Simulation summary

Q: What does r2SCAN on HSE06 geometries give for an O–Si defect pair (OAs–SiAs) in zinc-blende AsGa (space group F-43m, no. 216) (charge -1, spin 1/2, about C1 symmetry, nucleus: As with 4 Ga at 2.44 to 2.47 Å, 2.47 Å from the atom with the most spin) (remark: this charge is never the stable one; the sign means little, as η is near 1)?
A: The ⁷⁵As nuclear quadrupole coupling constant is -16.6 MHz.

Task: estimate the rev-vdW-DF2 result for H absorbed interstitially just under the (10-10) surface of Ru (H coverage 10.1 atoms/nm² (7 per cell), most weakly bound atom at its most stable site 2.15–4.3 Å below the surface, the rest staying adsorbed).
Answer: wavenumber ν̃ of the lowest of three localised hydrogen vibrations in a static lattice 829 cm^-1, frequency ν of the second stiffest of the three localized H modes with the host held fixed 943 cm^-1 and ν_max(H) (highest of 3 modes, fixed host) 973 cm^-1

Task: estimate the r2SCAN+rVV10 result for the initially clean (1-102) facet of α-phase Al2O3 with HF adsorbed to a surface density of 8.2 × 10¹⁴ molecules/cm² (A = 1.22 nm² per surface cell).
Answer: avg. Bader partial charge prior to modification, surface O binding 1 added H -1.70 e, mean atoms-in-molecules (AIM) Bader charge after the modification for surface O having 1 added H in its coordination shell -1.54 e, initial mean bond distance to back-bonded Al neighbours, intact bonds, for surface O that takes up 1 added H 1.845 Å and mean d(O–Al) of intact back bonds, post-modification, surface O with 1 added H 1.958 Å

Q: What does DD-r2SCAN give for a Mg–O defect pair (MgC–OC) in cubic diamond (C) (lowest formation energy configuration for each q)?
A: The minimum eigenvalue of the elastic dipole tensor P(q = -1), electron chemical potential at the VBM (positive for a defect that expands the host) is 23.8 eV, the intermediate principal value of the force dipole tensor (elastic dipole, positive for dilation of the crystal) in the -1 charge state, E_F at the valence band top is 30.8 eV and the maximum eigenvalue of the elastic dipole tensor P_ij for q = -1 and E_F = E_VBM (positive = expansive) is 53.6 eV.

Task: estimate the r2SCAN meta-GGA result for a Zn atom (bonded to 4 O at 1.87 to 2.11 Å) in In-Zn-O in the amorphous phase (In:Zn at. ratio 2:1) (quenched structure 6, no defects) (remark: such values missed their lab check; a learned potential made the glass; the sign means little, as η is near 1).
Answer: C_Q (e²qQ/h) of ⁶⁷Zn -25.7 MHz and η_Q 0.91

Task: estimate the HSE06 hybrid DFT result for Co replacing Si (CoSi) in sinoite (N2OSi2) (charge -2, spin 3/2, about C1 symmetry, nucleus: N with 2 Si at 1.65 Å and 1 Co at 1.96 Å, 1.96 Å from the atom with the most spin, the lower in isotropic coupling's size of 2 such) (remark: the sign means little, as η is near 1).
Answer: ¹⁴N quadrupole coupling constant e²qQ/h -1.23 MHz and quadrupolar asymmetry parameter η_Q 0.94

Q: What does DFT (PBEsol) give for 2-atom bismuth cluster on an unsupported MoS2 monolayer with one out of 16 upper-layer S atoms missing (most favorable adsorption geometry found, cluster unreacted with the surface) (remark: the same calculation in r2SCAN+rVV10 missed its lab check; each separated part has a vacancy of its own; the flat form isn't level)?
A: The cluster binding energy per atom vs. separated adatoms on the surface (positive = bound) is -0.99 eV and the adatom detachment energy (one atom, final state an isolated adatom) is -1.98 eV.

Q: What does RPBE//rev-vdW-DF2 give for the reaction Rh(acac)(CO)2* + O* → Rh(CH3C(O)CHC(CH2)O)(CO)2* + OH* on Rh(100) (acac: acetylacetonate) (remark: this method puts whole depositions too far uphill)?
A: The energy change of the surface reaction, each species adsorbed on its own is -0.13 eV.

Q: What does DFT-LDA give for Ga- and F-doped o-Hf0.5Zr0.5O2 (Pca2₁), Ga on 3.12% of cation sites and F on 1.56% of anion sites (σ = 0, Zr16Hf15GaO63F SQS (one configuration), monodomain, direction 1 = longest axis, direction 3 = +P defined from the fluorite structure) (remark: not checked against measurements)?
A: The piezoelectric stress constant e33 is -1.66 C m⁻², the piezoelectric stress constant e31 is -1.46 C m⁻², the piezoelectric stress constant e32 is -1.56 C m⁻², the piezoelectric stress constant e15 is -0.27 C m⁻² and the piezoelectric stress constant e24 is 0.73 C m⁻².

Q: What does rev-vdW-DF2 give for the reaction Si2H6* → 2 SiH3* on Si-terminated tetragonal MoSi2(112) precovered with 16.9 F per nm² (1.24 nm² cell) (remark: this method missed its lab check on clean surfaces' barriers; the layer has a lower arrangement that the search missed; the surface itself rearranges; the layer rearranges into a higher form than its reference, and a lower one may exist; may include a further rebuilding of the surface; only an estimate, as no saddle converged)?
A: The E_TS relative to the gas-phase reactant is 3.63 eV.

Task: estimate the r2SCAN meta-GGA result for a P–P defect pair (PSi–PSi) in zircon-type HfO4Si (charge state 0).
Answer: atoms-in-molecules (AIM) charge of one oxygen atom 3.2 Å from the defect's center -1.46 e, atoms-in-molecules (AIM) charge of one silicon atom 3.5 Å from the defect's center 3.14 e, atoms-in-molecules (AIM) charge of one hafnium atom 3.6 Å from the defect's center 2.71 e, atoms-in-molecules (AIM) charge of one oxygen atom 3.7 Å from the defect's center -1.44 e, atoms-in-molecules (AIM) charge of one hafnium atom 3.9 Å from the defect's center 2.69 e and avg. Bader charge (2 O sites, 4.0 Å from defect center) -1.48 e

Task: estimate the RPBE result for a 2-atom Re cluster on the bare RuAl(110) surface (most favorable adsorption geometry found, cluster unreacted with the surface) (remark: the same calculation in r2SCAN+rVV10 missed its lab check).
Answer: cluster binding energy per atom vs. separated adatoms on the surface (positive = bound) 0.44 eV, adatom detachment energy (one atom, final state an isolated adatom) 0.88 eV, energy per metal atom referenced to the bulk phase of the metal 1.74 eV and E_b = (E_slab + n E_atom − E_cluster/slab)/n 5.31 eV

Q: What does transition-state theory with Eckart tunneling on r2SCAN-D4//ωB97X-D3(BJ) give for the reaction of Al(C2H5)2(CH3O) with CH3OH to form Al(C2H5)(CH3O)2 and C2H6 in the gas phase (remark: the same calculation in ωB97M-V missed its lab check on rates; overstated, as the saddle lies below the reactants)?
A: The common logarithm of the high-pressure limiting rate coefficient in cm³ molecule⁻¹ s⁻¹ at 100 °C is -10.3, the common logarithm of the high-pressure limiting rate coefficient in cm³ molecule⁻¹ s⁻¹ at 200 °C is -11.2, the common logarithm of the high-pressure limiting rate coefficient in cm³ molecule⁻¹ s⁻¹ at 300 °C is -11.8 and the common logarithm of the high-pressure limiting rate coefficient in cm³ molecule⁻¹ s⁻¹ at 400 °C is -12.2.

Task: estimate the RPBE//rev-vdW-DF2 result for SiH2I2 adsorbed on Si-terminated Mo3Si(110) precovered with 3.7 PF3 per nm² (1.35 nm² cell) (remark: the same calculation in rev-vdW-DF2 missed its lab check on clean surfaces; the layer rearranges into a higher form than its reference, and a lower one may exist; an adsorbed state may be short-lived; it may split as it lands).
Answer: adsorption energy difference from the bare surface (positive if weaker) 1.95 eV

Task: estimate the r2SCAN-D4//rev-vdW-DF2 result for bulk crystalline W(C5H4tBu)2Cl2 (molecular crystal, space group P21, hypothetical packing copied from the Mo analogue) (remark: the same calculation in rev-vdW-DF2 missed its lab check on differences between like compounds).
Answer: static sublimation energy without vibrational contributions 130.4 kJ/mol, latent heat of sublimation at 298 K 125.3 kJ/mol and D4 dispersion correction to the static sublimation energy 76.3 kJ/mol

Task: estimate the HSE06 hybrid DFT result for a Hf–O defect pair (Hf_{La}–O_{i}) in hexagonal La2O3 (space group P-3m1, no. 164) (charge +2, spin 1/2, about C1 symmetry, nucleus: O with 1 O at 1.44 Å, 1 Hf at 2.27 Å and 3 La at 2.46 to 3.14 Å, part of the defect, 4.08 Å from the atom with the most spin).
Answer: ¹⁷O Fermi contact term -0.19 MHz, ¹⁷O anisotropic HFCC A_aniso (A∥ = A_iso + 2A_aniso) -0.64 MHz, ¹⁷O C_Q -17.7 MHz, quadrupolar asymmetry parameter η_Q 0.03, Voronoi spin population of the atom 0.002 electrons and integrated p spin density inside the atomic PAW sphere 0.003 electrons

Q: What does ωB97M-V/C-PCM//B3LYP-D4 give for HF/H3O⁺-mediated cleavage of the Sn–N bond in aqueous solution (oxidised tin nitride surface modelled as a Sn(OH)3-NHSn(OH)3 cluster) (3 additional explicit water molecules, 1 M preassociated etchant, incoming ligand binds to the metal first) (remark: this method missed its lab check; includes the metal's uptake of water; the metal may hold too few waters; forms with a further bridge, which can be much lower, were left out)?
A: The complexation free energy at 25 °C (reactant complex minus separated reactants) is -144.0 kJ/mol, the ΔG‡ of the second TS (Sn–N scission with H transfer, 25 °C) measured from the separated reactants is -96.1 kJ/mol and the Gibbs energy ΔG of the post-reactive complex relative to the reactants at infinite separation (25 °C) is -219.4 kJ/mol.

Task: estimate the LAK on r2SCAN geometries result for a hydroxyl's H at interstitial H (charge +1) in amorphous In-Ga-Zn oxide (In:Ga:Zn = 2:1:3) (remark: such values missed their lab check, which had only other elements; a learned potential made the glass; some sites include a lasting rearrangement of the glass).
Answer: ²H quadrupole coupling e²qQ/h (C_Q), average magnitude over 29 sites 0.229 MHz, ²H C_Q magnitude (min. of 29 sites) 0.116 MHz, ²H C_Q magnitude (max. of 29 sites) 0.309 MHz, ²H NQCC (C_Q) magnitude scatter (1σ, N = 29 sites) 0.051 MHz, mean magnitude of the ²H quadrupolar coupling constant C_Q over the 8 sites whose O is bonded to 2 In and 1 Zn 0.227 MHz and site-averaged ²H quadrupolar coupling magnitude abs(C_Q) over 3 sites with the host O bonded to 3 In 0.250 MHz

Q: What does PBEsol ΔSCF on r2SCAN geometries give for a W atom (bonded to 1 O at 2.02 Å and 10 W at 2.67 to 3.21 Å; bonded to the added O; 4.4 Å into the electrode from the electrode's other outer plane) at interstitial O (3.6 Å into the electrode from the electrode's outer plane) in a stack of W(110)–amorphous SiO2–W(110) junction with O added at an areal density of 1.8 nm⁻² (remark: atoms' shifts narrowly missed their lab check; one small model of the interface; the stack has a lower, rebuilt form)?
A: The ΔBE (W 4f, same atom, with defect minus without) is 0.17 eV, the W 4f core-level shift in the initial-state approximation, with respect to the same atom in the absence of the defect is 0.24 eV and the W 4f chemical shift due to final-state effects, relative to the same atom in the defect-free system is -0.07 eV.

Task: estimate the PBEsol on HSE06 geometries result for Mn substituting for Y in cubic yttrium oxide (charge -1, spin 5/2, on the Y site with 6 O at a mean 2.28 Å, about S6 symmetry, nucleus: Mn with 6 O at 2.30 Å, part of the defect and with the most spin) (remark: transition-metal guests' couplings missed their lab check; the orbital term is left out, and may be large).
Answer: isotropic part of the manganese-55 hyperfine interaction -128 MHz and dipolar part T of the ⁵⁵Mn hyperfine interaction (A∥ = a_iso + 2T) -1.32 MHz

Task: estimate the r2SCAN with HSE06 band edges result for the Ti interstitial (Ti_{i}) in argutite (GeO2) (Δμ_i = 0 for all elements, relative to the elemental phases) (remark: a lower state may be missing; an unsure finite-size correction; not checked against measurements).
Answer: formation energy (E_F = E_g/2) -1.62 eV and favoured charge state with the Fermi energy at the middle of the band gap 4 e

Task: estimate the PBEsol (partly with r2SCAN force constants) + T-matrix and Boltzmann transport result for the As interstitial (As_{i}) in beta-Ga2O3 (+5 charge state, 1 × 10²⁰ defects per cm³, excluding scattering by free carriers, isotropic average) (remark: the same calculation in r2SCAN missed its lab check on dopants that give free carriers; the defect's scattering is probably a little low).
Answer: κ_L (300 K, massless defect, IFC perturbation only) 10.4 W/(m·K)

Q: What does rev-vdW-DF2 give for the reaction Ir(C2H4)2(Cp)* → Ir(cyclo[CCHCHCHCH])(C2H4)2* + H* on Ir(111) precovered with 5.6 NH per nm² (lateral cell area: 1.61 nm²) (remark: this method missed its lab check on clean surfaces' barriers; counts from the reactant's rearranged layer; the search may have missed a lower arrangement of the layer)?
A: The E_TS relative to the gas-phase reactant is -0.27 eV.

Q: What does RPBE give for Sn diffusion along the coincidence interface of Rh(111) with O-terminated α-quartz SiO2(0001) (matched at 13:4 surface cells, rotated by 13.9°, SiO2 strained by -1.5% and -1.5%) (remark: the same calculation in r2SCAN missed its lab check; an idealized interface)?
A: The migration energy of the Sn–vacancy pair on Rh sites along [-101] is 2.23 eV and the migration energy of the Sn–vacancy pair on Rh sites along [1-21] is 2.23 eV.

Q: What does RPBE give for Mg at the coincidence interface of Mo(110) with bcc Ta(110) (one solute atom per 0.63 nm², matched at 9:8 surface cells, rotated by 19.5°, Ta strained by 1.1% and 1.1%) (remark: the same calculation in r2SCAN missed its lab check; an idealized interface, with no sites tried inside the Ta; an atom of the conductor has entered the other material)?
A: The solute-induced change in the work of separation per solute atom in the Rice-Wang model, solute on the Ta side after fracture (negative = embrittling) is -1.22 eV.

Q: What does HSE06 hybrid DFT give for a Sc–F defect pair (Sc_{Ga}–F_{i}) in wurtzite GaN (total magnetic moment 1 μB for q = 0 and 0 μB for q = -1) (remark: one charge is never the lowest (negative U); such energies were too low in their lab check)?
A: The classical (Franck-Condon) emission energy for radiative electron capture at charge 0 is 0.67 eV and the vertical photoionization energy for hole emission from charge state 0 is 2.54 eV.

Task: estimate the ωB97M-V/SMD//B3LYP-D4 result for the aqueous cleavage of the Ge-O bond of Ge(OGeH3)(OH)2-OGeH3 (a cluster model of GeO2) by acid hydrolysis with H3O⁺ (3 further explicit waters, etchant at 1 mol/L, associative path) (remark: this method missed its lab check; probably too high, as the hydronium must stay beside the bond).
Answer: electronic energy of the post-reaction complex with respect to the separated reactants -42.2 kJ/mol

Q: What does r2SCAN meta-GGA give for a Zn atom (bonded to 4 O; 3.54 Å from the defect) at two interstitial H from a split H2 (charge 0; as one H on metal and a hydroxyl; the metals nearest to either H are Zn at 1.7 Å, Zn at 1.7 Å, Zn at 2.3 Å, Zn at 2.4 Å and Zn at 2.6 Å) in amorphous In-Zn oxide (In:Zn = 1:5) (remark: such values missed their lab check; a learned potential made the glass)?
A: The C_Q (e²qQ/h) of ⁶⁷Zn is -15.7 MHz and the η_Q is 0.87.

Task: estimate the transition-state theory with Eckart tunneling on PBE0-D3(BJ)//ωB97X-D3(BJ) result for the reaction of Ta(CH3O)(CH3)3Cl with CH3OH to form Ta(CH3O)2(CH3)3 and HCl in the gas phase (remark: the same calculation in ωB97M-V missed its lab check on rates).
Answer: common logarithm of the high-pressure limiting rate coefficient in cm³ molecule⁻¹ s⁻¹ at 100 °C -16.7, common logarithm of the high-pressure limiting rate coefficient in cm³ molecule⁻¹ s⁻¹ at 200 °C -16.3, common logarithm of the high-pressure limiting rate coefficient in cm³ molecule⁻¹ s⁻¹ at 300 °C -15.9 and common logarithm of the high-pressure limiting rate coefficient in cm³ molecule⁻¹ s⁻¹ at 400 °C -15.6

Task: estimate the r2SCAN meta-GGA result for an O atom (bonded to 2 Ga and 1 Zn; 2.42 Å from the defect) at interstitial H (charge -1; as H on metal; nearest metals Zn at 1.6 Å, Ga at 2.1 Å, Ga at 2.4 Å, Zn at 3.0 Å and Zn at 3.1 Å) in Ga-Zn-O in the amorphous phase (Ga:Zn at. ratio 1:1) (remark: not checked against measurements; a learned potential made the glass; usually not the lowest form at this charge; without the cell's charged background, about 0.2 eV higher per unit of positive charge; with the core hole its sign may differ).
Answer: O 1s binding energy shift in the initial-state approximation, relative to the O mean in the pristine film -0.23 eV and change in the atom's initial-state O 1s binding energy on introducing the defect -0.40 eV

Q: What does G0W0@ωB97X-D3(BJ)//ωB97X-D3(BJ) give for gaseous IrH(chd) (name: (1,3-cyclohexadiene)hydridoiridium) (remark: not checked against measurements)?
A: The IE of occupied level 19, numbered from the top with degenerate levels merged is 26.6 eV.

Task: estimate the PBEsol (partly with r2SCAN force constants) + T-matrix and Boltzmann transport result for substitutional Rh (RhSi) in Si-I (charge 0, 1 unpaired e⁻, defect conc. 1E20/cm³) (remark: the same calculation in r2SCAN missed its lab check; leaves out scattering by the defect's spin or reorientation; rough, as its electronic state depends on the k-points).
Answer: mean inverse phonon lifetime at 1 THz from the defect mass difference alone 0.27 ns⁻¹, mean inverse phonon lifetime at 1.5 THz from the defect mass difference alone 1.9 ns⁻¹, mean inverse phonon lifetime at 2 THz from the defect mass difference alone 11 ns⁻¹, mean inverse phonon lifetime at 3 THz from the defect mass difference alone 170 ns⁻¹, mean inverse phonon lifetime at 4 THz from the defect mass difference alone 54 ns⁻¹ and mean inverse phonon lifetime at 6 THz from the defect mass difference alone 46 ns⁻¹